Simulation summary

With HSE06-D3(BJ)//r2SCAN+rVV10, we obtain for the etch step (*Ge)(*Si)SiF2 + H(g) → (*Ge)SiHF2 + *Si• (H• breaking the Si-Si back bond; once the site has reacted with 1 F2) on (100) surface of Si0.5Ge0.5 in the 2×1 reconstruction with one F at each end of every dimer (at a site with one Si that starts bonded to F at 1.59, F at 1.59, Si at 2.34 and Ge at 2.38 Å, whose 2.34 Å bond breaks, 1.22 nm² cell) (remark: not checked against measurements; one random arrangement of the alloy) a relative energy of the product (separated reactants = 0) of -1.26 eV.